When BaMgGe (P4/nmm) is calculated with r2SCAN, the percent change of axes for 1 percent of volume (a) is 0.28 and the percent change of axes for 1 percent of volume (c) is 0.44. We ran r2SCAN on BeP2 (C2/c) and found that its percent change of axes for 1 percent of volume (a) is 0.33, its percent change of axes for 1 percent of volume (b) is 0.33 and its percent change of axes for 1 percent of volume (c) is 0.33. We ran r2SCAN on Cu5Ge (Cmmm) and found that its percent change of axes for 1 percent of volume (a) is 0.37, its percent change of axes for 1 percent of volume (b) is 0.26 and its percent change of axes for 1 percent of volume (c) is 0.37. When ZnAlCrS4 (Imma) is calculated with r2SCAN, the percent change of axes for 1 percent of volume (a) is 0.34, the percent change of axes for 1 percent of volume (b) is 0.34 and the percent change of axes for 1 percent of volume (c) is 0.32. We ran r2SCAN on ThCu2 (P6/mmm) and found that its percent change of axes for 1 percent of volume (a) is 0.20 and its percent change of axes for 1 percent of volume (c) is 0.59. When ordered Ga0.5Al0.5P (P-4m2) is calculated with r2SCAN, the percent change of axes for 1 percent of volume (a) is 0.34 and the percent change of axes for 1 percent of volume (c) is 0.33. We ran r2SCAN on NbS (P-6m2) and found that its percent change of axes for 1 percent of volume (a) is 0.38 and its percent change of axes for 1 percent of volume (c) is 0.23. We ran r2SCAN on In2O3 (Pbcn) and found that its percent change of axes for 1 percent of volume (a) is 0.37, its percent change of axes for 1 percent of volume (b) is 0.30 and its percent change of axes for 1 percent of volume (c) is 0.33. We ran r2SCAN on Bi2O2Se (I4/mmm) and found that its percent change of axes for 1 percent of volume (a) is 0.26 and its percent change of axes for 1 percent of volume (c) is 0.48. We ran r2SCAN on Y2HfO5 (Cmcm) and found that its percent change of axes for 1 percent of volume (a) is 0.36, its percent change of axes for 1 percent of volume (b) is 0.28 and its percent change of axes for 1 percent of volume (c) is 0.36. We ran r2SCAN on TiRuP (P-62m) and found that its percent change of axes for 1 percent of volume (a) is 0.30 and its percent change of axes for 1 percent of volume (c) is 0.39. When Cu2CdGeTe2Se2 (Fmm2) is calculated with r2SCAN+rVV10, the percent change of axes for 1 percent of volume (a) is 0.31, the percent change of axes for 1 percent of volume (b) is 0.31 and the percent change of axes for 1 percent of volume (c) is 0.38. When HgSbAs (R3m) is calculated with r2SCAN+rVV10, the percent change of axes for 1 percent of volume (a) is 0.00 and the percent change of axes for 1 percent of volume (c) is 1.00. When Sr3CoIrO6 (C2/c) is calculated with r2SCAN+U, the percent change of axes for 1 percent of volume (a) is 0.35, the percent change of axes for 1 percent of volume (b) is 0.35 and the percent change of axes for 1 percent of volume (c) is 0.30. When SrCuSF (P4/nmm) is calculated with r2SCAN, the percent change of axes for 1 percent of volume (a) is 0.30 and the percent change of axes for 1 percent of volume (c) is 0.40. When NiAs-type BaO is calculated with r2SCAN, the percent change of axes for 1 percent of volume (a) is 0.36 and the percent change of axes for 1 percent of volume (c) is 0.28. When TiSi (Cmcm) is calculated with r2SCAN, the percent change of axes for 1 percent of volume (a) is 0.44, the percent change of axes for 1 percent of volume (b) is 0.29 and the percent change of axes for 1 percent of volume (c) is 0.27. We ran r2SCAN on BaBOF3 (P21/c) and found that its percent change of axes for 1 percent of volume (a) is 0.42, its percent change of axes for 1 percent of volume (b) is 0.60 and its percent change of axes for 1 percent of volume (c) is -0.02. We ran r2SCAN on Ba3Y4O9 (R32) and found that its percent change of axes for 1 percent of volume (a) is 0.32 and its percent change of axes for 1 percent of volume (c) is 0.36. We ran r2SCAN+rVV10 on CdSnAsP (I212121) and found that its percent change of axes for 1 percent of volume (a) is 0.35, its percent change of axes for 1 percent of volume (b) is 0.31 and its percent change of axes for 1 percent of volume (c) is 0.34. When La2Bi (I4/mmm) is calculated with r2SCAN+rVV10, the percent change of axes for 1 percent of volume (a) is 0.40 and the percent change of axes for 1 percent of volume (c) is 0.19. When V3Te4 (C2/m) is calculated with r2SCAN (remark: In frozen waves, with the same functional and other k-points, the mode nearest to the one at 46i cm⁻¹ lies at 24i, so that frequency is doubtful), the percent change of axes for 1 percent of volume (a) is 0.38, the percent change of axes for 1 percent of volume (b) is 0.29 and the percent change of axes for 1 percent of volume (c) is 0.40. When Cu3MgFe2O8 (R-3m) is calculated with r2SCAN+U, the percent change of axes for 1 percent of volume (a) is 0.33 and the percent change of axes for 1 percent of volume (c) is 0.34. When WGe2 (I4/mmm) is calculated with r2SCAN, the percent change of axes for 1 percent of volume (a) is 0.34 and the percent change of axes for 1 percent of volume (c) is 0.33.